crystal & space group & theory & result \\
\hline
Ba2 Nb1 O6 Sc1 & Amm2 & DFT-PBE & formation energy per atom -3.1 eV atom⁻¹ \\
ordered Sn0.375Si0.625 & P3m1 & DFT-PBEsol & DOS within ~0.2 eV of E_F 0.079 states/eV per atom \\